Cu2ZnGeTe4 (C2, no. 5) / HSE12s / computed E_gap: 0.61 eV